Computed values

[r2SCAN+rVV10] NaMnVO4 (Pnma): highest magnetic moment on any atom = 4.00 Bohr magnetons, saturation magnetization = 0.00 T, energy gain of the FM state over the most stable alternative spin configuration = -13 meV per magnetic atom
[r2SCAN+rVV10] UZrC2 (R-3m): highest magnetic moment on any atom = 0.74 Bohr magnetons, saturation magnetization = 0.00 T, absolute value of the spin polarization at E_F = 0.00 %, energy gain of the FM state over the most stable alternative spin configuration = -11 meV per magnetic atom
[r²SCAN] AuHf12Sn3O32 (P1) (remark: the magnetic order is undecided): highest magnetic moment on any atom = 0.37 Bohr magnetons, saturation magnetization = 0.02 T, energy gain of the FM state over the most stable alternative spin configuration = 0.0 meV per magnetic atom
[r²SCAN] ZrFeCo (Imma): highest magnetic moment on any atom = 2.56 Bohr magnetons, saturation magnetization = 0.75 T, absolute value of the spin polarization at E_F = 13 %, energy gain of the FM state over the most stable alternative spin configuration = 36 meV per magnetic atom
[r2SCAN+U] Ca8ZnBeFe6Si16O48 (C2) (remark: the magnetic order is undecided): highest magnetic moment on any atom = 3.49 Bohr magnetons, saturation magnetization = 0.10 T, energy gain of the FM state over the most stable alternative spin configuration = -1 meV per magnetic atom
[r2SCAN+D4] VSCl (Pmmn) (remark: the magnetic order is undecided): highest magnetic moment on any atom = 1.68 Bohr magnetons, saturation magnetization = 0.00 T, energy gain of the FM state over the most stable alternative spin configuration = -1 meV per magnetic atom
[HSE] MnSiF6 (R-3) (remark: the magnetic order is undecided): highest magnetic moment on any atom = 4.32 Bohr magnetons, saturation magnetization = 0.00 T, energy gain of the FM state over the most stable alternative spin configuration = -1 meV per magnetic atom
[r²SCAN] HoThCo4 (Pmmm) (remark: 4f moments left out): highest magnetic moment on any atom = 1.69 Bohr magnetons, saturation magnetization = 0.00 T, absolute value of the spin polarization at E_F = 0.00 %, energy gain of the FM state over the most stable alternative spin configuration = -35 meV per magnetic atom
[r2SCAN+rVV10] In36RuTe17Se18 (Cm): highest magnetic moment on any atom = 1.55 Bohr magnetons, saturation magnetization = 0.00 T, energy gain of the FM state over the most stable alternative spin configuration = -1 meV per magnetic atom
[r2SCAN+rVV10] NbTeSe (R3m) (remark: the magnetic order is undecided): highest magnetic moment on any atom = 0.51 Bohr magnetons, saturation magnetization = 0.13 T, absolute value of the spin polarization at E_F = 66 %, energy gain of the FM state over the most stable alternative spin configuration = 1 meV per magnetic atom
[r2SCAN+rVV10] CrTeCl (P3m1) (remark: the magnetic order is undecided): highest magnetic moment on any atom = 3.09 Bohr magnetons, saturation magnetization = 0.47 T, energy gain of the FM state over the most stable alternative spin configuration = 1 meV per magnetic atom
[r²SCAN] Li2CaGd3Ru2O12 (P1) (remark: the magnetic order is undecided): highest magnetic moment on any atom = 6.86 Bohr magnetons, saturation magnetization = 0.00 T, energy gain of the FM state over the most stable alternative spin configuration = -1 meV per magnetic atom
[r²SCAN] Ag7CuCr8Zr8S32 (Fmm2): highest magnetic moment on any atom = 2.78 Bohr magnetons, saturation magnetization = 0.00 T, energy gain of the FM state over the most stable alternative spin configuration = -9 meV per magnetic atom
[r²SCAN] CaLa2O2 (I4/mmm): highest magnetic moment on any atom = 0.16 Bohr magnetons, saturation magnetization = 0.09 T, absolute value of the spin polarization at E_F = 1 %
[r²SCAN] Ba4Ir2O9 (P-62m) (remark: the magnetic order is undecided): highest magnetic moment on any atom = 0.87 Bohr magnetons, saturation magnetization = 0.00 T, energy gain of the FM state over the most stable alternative spin configuration = -1 meV per magnetic atom
[r²SCAN] Ce2Ni4AlSi3 (P-4m2): highest magnetic moment on any atom = 0.45 Bohr magnetons, saturation magnetization = 0.00 T, absolute value of the spin polarization at E_F = 0.00 %, energy gain of the FM state over the most stable alternative spin configuration = -4 meV per magnetic atom